Calculated properties

| crystal | space group | theory | result |
|---|---|---|---|
| CaMg3Ni8 | R3m, #160 | r²SCAN | energy of formation -0.14 eV/atom |
| K3TcO5 | P3121, #152 | r²SCAN | distance to the next valence band 0.00 eV |